Computed values

formula & symmetry & system & theory & minimum P-Ti distance [angstrom] & minimum P-Al distance [angstrom] & distance from P to the nearest ideal Al lattice site (vacant) [angstrom] \\
\hline
AlTi2C & P63/mmc & phosphorus trapped by the titanium vacancy, P coordinated by 5 Ti and 7 Al, one Al displaced from its lattice site onto the Ti sublattice & r2SCAN meta-GGA & 2.68 & 2.93 & 0.31 \\